Computed values

Q: What does RPBE on r2SCAN geometries give for substitutional Mg on the Hf site in amorphous Hf₄₁Si₁₁N₄₈ (site-averaged) (remark: not checked against measurements; a learned potential made the glass; sites were chosen for an easy hop of the host's atom)?
A: The binding energy to a neighbouring Hf vacancy (positive if they attract) is -0.34 eV, the barrier to hop into a neighbouring Hf vacancy is 0.47 eV and the activation energy of the vacancy hop relative to Hf's own (barrier difference less binding) is -1.01 eV.

Task: estimate the r2SCAN meta-GGA result for a B–C defect pair (B_Si–C_Si) in 3C-SiC (3C polytype, charge +1, Cs symmetry, local vibrational mode: the 3rd highest of 6, mostly of atoms other than the defect's C and B, in a phonon gap) (remark: its lab check passed, but had no case like this; the structure may be metastable in r2SCAN).
Answer: harmonic wavenumber 698 cm-1

Q: What does r2SCAN+rVV10//rev-vdW-DF2 give for the reaction Ni(dmap)2* → Ni(CH3N(CH3)CH2C(CH3)O)(dmap)* + H* on Ni/Si-terminated NiSi(111) precovered with 2.6 N(CH3)2 per nm² (1.54 nm² cell, dmap: 1-dimethylamino-2-propoxide) (remark: the same calculation in rev-vdW-DF2 missed its lab check on clean surfaces' barriers; the layer rearranges into a higher form than its reference, and a lower one may exist; a lower path, on which other bonds change too, may exist)?
A: The activation barrier from the adsorbed reactant is 2.05 eV.

Q: What does r2SCAN+rVV10//rev-vdW-DF2 give for the reaction ZrF₄(g) + 4 SiH₃N(CH₃)₂(g) → ZrSi₂(s) + 4 CH₃NCH₂(g) + 2 SiF₂(g) + 8 H₂(g) (remark: this method missed its lab check, putting depositions too far uphill)?
A: The electronic reaction energy is 9.01 eV, the reaction free energy with each gas at 1 bar (200 °C) is 2.64 eV, the reaction free energy with each gas at 1 bar (300 °C) is 1.52 eV and the reaction free energy with each gas at 1 bar (400 °C) is 0.39 eV.

Q: What does r2SCAN meta-GGA give for a Ti atom (bonded to 2 C at 2.02 Å, 1 F at 2.14 Å and 2 Al at 2.77 to 2.88 Å; bonded to the added F; 2.1 Å into the electrode from the electrode's other outer plane) at interstitial F (4.1 Å into the electrode from the electrode's outer plane) in a stack of monoclinic HfO₂(001) film with Ti₃AlC(001) top and bottom electrodes (remark: one small model of the interface; the stack's own moments are left out)?
A: The Bader charge of Ti (ground state) is 1.28 e.

Q: What does PBE0-D3(BJ) on r2SCAN+rVV10 geometries give for the reaction Ti-O + NH3 → Ti-NH2 + H-O of one molecule with one Ti-O bond in amorphous SrTiO₃ network (at a single typical bond 1.83 Å long, where the attacked titanium has 5 Ti–O bonds and the leaving oxygen has 2 O–Ti and 2 O–Sr bonds, the reacting one at 90°, 94° and 129° to the others) (remark: a learned potential made the glass)?
A: The calculated gap of the cell at Γ (before the molecule comes) is 5.65 eV and the calculated gap of the cell at Γ (with the molecule beside it, before it reacts) is 5.61 eV.

Task: estimate the rev-vdW-DF2 result for the reaction Pt(CH3)3(Cp)* → Pt(CH3)3* + (Cp)* on Pt(111) (remark: this method puts whole depositions too far uphill).
Answer: reaction energy (each species adsorbed separately) -2.43 eV

Q: What does HSE06 on r2SCAN+rVV10 geometries give for a heterobilayer with ZrS₂ on top of polar CuGaP₂Se₆ (√3×√3/1×1 supercell, twist angle 30°, polar layer strained to match, its polarization pointing toward ZrS₂, which is on its Cu side) (remark: not checked against measurements)?
A: The valence band maximum relative to the vacuum above (at K in the supercell's folded zone) is -6.155 eV, the share of the valence band maximum on layer 1 from the bottom is 100 %, the share of the valence band maximum on layer 2 from the bottom is 0.00 %, the conduction band minimum relative to the vacuum above (at M in the supercell's folded zone) is -5.100 eV, the share of the conduction band minimum on layer 1 from the bottom is 1 % and the share of the conduction band minimum on layer 2 from the bottom is 99 %.

Task: estimate the HSE06 hybrid DFT result for H on S's site in Ge4Se3S (P-1) (an ordered alloy) (remark: this method missed its lab check).
Answer: highest stable charge 1 e and lowest stable charge -1 e

Q: What does LC-ωPBE-D3(BJ)/SMD//B3LYP-D4 give for the aqueous Si(OSiH₃)₂(OCH₃)-OSiH₃ + H₃PO₄ reaction (Si–O cleavage, SiO₂ cluster model) (plus 3 explicit H2O, etchant conc. 1 M, proceeding associatively) (remark: this method missed its lab check)?
A: The Gibbs energy of the product complex relative to the separated reactants (25 °C) is 25.4 kJ/mol.

Task: estimate the r2SCAN with semicore states result for a Ga atom (bonded to 4 O at 1.79 to 1.89 Å) in amorphous In-Ga-Zn-O (In:Ga:Zn = 1:4:1) (defect-free quenched configuration #5) (remark: such values missed their lab check; a learned potential made the glass).
Answer: quadrupole coupling C_Q of ⁷¹Ga 17.1 MHz

Q: What does DD-r2SCAN give for substitutional Os on the Ga site in zinc-blende GaAs (F4̄3m) (total magnetic moment 0 μB for q = +1 and 1 μB for q = 0) (remark: such values missed their lab check)?
A: The relaxation energy (charge +1, from the geometry of charge 0) is 0.15 eV, the Huang Rhys factor (charge +1, from the geometry of charge 0) is 10, the effective phonon energy (charge +1, along the +1/0 configuration coordinate) is 14 meV, the relaxation energy (charge 0, from the geometry of charge +1) is 0.15 eV, the Huang Rhys factor (charge 0, from the geometry of charge +1) is 10 and the effective phonon energy (charge 0, along the +1/0 configuration coordinate) is 14 meV.

Task: estimate the HSE06 on r2SCAN geometries result for substitutionally W-doped Zn₂SnO₄ (P₄₁₂₂) (12.5% of Zn sites, 3.1×10²¹ cm⁻³) (ordered array of neutral impurities, 6 nearest-neighbor O, pure host's r2SCAN lattice, local symmetry 2, spin-orbit coupling neglected) (remark: this method missed its lab check).
Answer: rise of the absorption edge (undoped host with as many electrons in rigid bands) 1.940 eV, optical effective mass (undoped host with as many electrons in rigid bands) 0.567 m_e and unscreened plasma energy (undoped host with as many electrons in rigid bands) 2.74 eV

Task: estimate the ωB97M-V/SMD//B3LYP-D4 with 12 explicit outer waters result for aqueous [Au(C3H4N2)2]⁺ (linear, singlet, ligand bound by 2 ring N, protonated at ring N ×2; ligand, in any protonation state: pyrazole).
Answer: total intrinsic atomic orbital charge on the outer waters 0.16 e

Task: estimate the LC-ωPBE-D3(BJ)/SMD//B3LYP-D4 result for the aqueous cleavage of the Si-O bond of Si(OSiH3)3-OH (a cluster model of SiO2) by water (helped by ethylenediamine) (3 further explicit waters, etchant at 1 mol/L, an alternative to the lowest path found, associative path) (remark: this method missed its lab check).
Answer: Gibbs energy barrier at 25 °C (largest rise from the reactants or any minimum reached first) 60.1 kJ/mol

Task: estimate the HSE06 hybrid DFT result for a Mo interstitial in α-Al₂O₃ (charge +1, spin 1/2, about Ci symmetry, nucleus: Mo with 6 O at 2.12 to 2.14 Å and 2 Al at 2.26 Å, part of the defect and with the most spin) (remark: transition-metal guests' couplings missed their lab check; the orbital term is left out, and may be large).
Answer: principal ⁹⁵Mo hyperfine value (smallest in size) 55.1 MHz, principal ⁹⁵Mo hyperfine value (middle in size) 105 MHz, principal ⁹⁵Mo hyperfine value (largest in size) 143 MHz and core-polarization part of the isotropic ⁹⁵Mo hyperfine coupling 14.1 MHz

Q: What does rev-vdW-DF2 give for the reaction Ti(CH3)2Cp2* → Ti(cyclo[CCHCHCHCH])(CH3)2(Cp)* + H* on Si-terminated C54-TiSi2(111) precovered with 8.8 Cl per nm² (supercell area of 1.82 nm²) (remark: the barrier may be far too high, as the path may not begin at the reactant's lowest pose; the surface itself rearranges; counts from the reactant's rearranged layer; the top may be too high, as its layer is in a higher form than the reactant's; may include a further rebuilding of the surface)?
A: The C-H distance in the transition state (breaking bond) is 1.59 Å, the magnitude of the transition state's imaginary frequency (rigid slab) is 1201 cm-1, the net Bader charge on the adsorbate in the transition state is -0.47 e and the zero-point correction to the forward barrier is -0.21 eV.

Task: estimate the RPBE result for interfacial Na at coincident Mo(001)/TiN(001) (A = 0.79 nm² per solute, coincidence lattice of 8:9 surface meshes, azimuthal rotation 45°, TiN strained by -0.7% and -0.7%) (remark: the same calculation in r2SCAN missed its lab check; an idealized interface, with no sites tried inside the TiN).
Answer: Rice-Wang change in the work of separation per solute atom (negative if embrittling) (solute on the Mo fracture surface) -2.26 eV

Q: What does RPBE on r2SCAN geometries give for Na in solid solution in TiC (Fm3̄m) (chemical potentials bounded by the elemental phases or spontaneous vacancy formation, competing compounds not considered) (remark: not checked against measurements)?
A: The equilibrium activation energy of diffusion as an interstitial, from its most stable site (Ti-rich) is 4.02 eV and the equilibrium activation energy of diffusion as an interstitial, from its most stable site (C-rich) is 4.52 eV.

Q: What does r2SCAN meta-GGA give for an O atom (bonded to 1 In, 1 Ga and 1 Zn; 3.56 Å from the defect) at an O vacancy with one H 2.1 Å away (charge -1; as H on metal; the missing O was bonded to 1 Ga and 2 Zn; the metals nearest to the vacant site are Zn at 1.4 Å, Ga at 1.6 Å, Zn at 2.8 Å, Zn at 3.4 Å and Zn at 3.6 Å) in amorphous form of InGaZnO₄ (remark: such values missed their lab check; a learned potential made the glass; metals trap two of the electrons, and in HSE06 such forms are almost never as stable as charge +1)?
A: The quadrupole coupling C_Q of ¹⁷O is 5.01 MHz and the field-gradient asymmetry η is 0.46.

Task: estimate the r2SCAN+rVV10 result for single V atom on a suspended 1T-PtSe₂ monolayer containing a single Pt vacancy (remark: this method missed its lab check; the top is a crossing of two electronic states).
Answer: energy relative to the free atom (at the transition state for passing through) -2.99 eV, energy relative to bulk V (at the transition state for passing through) 1.92 eV and energy relative to an adatom on the pristine sheet (at the transition state for passing through) -0.05 eV

Q: What does ωB97X-D3(BJ) give for the transition state of the gas-phase ligand exchange CrO2Cl2 + AlH(CH3)2 → CrH(O)2Cl + Al(CH3)2Cl (singlet path, step 1 of 2)?
A: The Al-Cl distance (bond that the reaction forms) is 2.62 Å and the Al-Cl Mayer bond order (bond that the reaction forms) is 0.22.

Task: estimate the r2SCAN meta-GGA result for a Zn atom (bonded to 5 O; to 4 O without the defect; 2.64 Å from the defect) at interstitial H (charge -1; as a hydroxyl; nearest metals Zn at 2.2 Å, Zn at 2.4 Å, Zn at 2.5 Å, Zn at 2.5 Å and Zn at 2.6 Å) in amorphous In-Zn oxide (In:Zn = 1:3) (remark: such values missed their lab check; a learned potential made the glass; it may ionize in a larger cell; metals trap two of the electrons, and in HSE06 such forms are almost never as stable as charge +1).
Answer: quadrupole coupling C_Q of ⁶⁷Zn -24.3 MHz and field-gradient asymmetry η 0.73

Task: estimate the r2SCAN meta-GGA result for Si on N's site next to Ti on Si's site in beta-Si3N4 (P63/m) (charge +1, on the N site with 3 Si at 1.73 Å) (remark: such values missed their lab check; the frozen core may make Si's shifts 10 to 20% too large).
Answer: initial-state Si 2p binding-energy shift from the perfect crystal (one atom 1.2 Å from the defect's centre) -1.57 eV, initial-state Si 2p binding-energy shift from the perfect crystal (one atom 2.7 Å from the defect's centre) 0.71 eV, initial-state Si 2p binding-energy shift from the perfect crystal (mean over 2 atoms 3.0 Å from the defect's centre) -0.20 eV, initial-state Si 2p binding-energy shift from the perfect crystal (one atom 3.1 Å from the defect's centre) 0.41 eV, initial-state Si 2p binding-energy shift from the perfect crystal (one atom 3.3 Å from the defect's centre) 0.41 eV and initial-state Si 2p binding-energy shift from the perfect crystal (one atom 3.5 Å from the defect's centre) 0.42 eV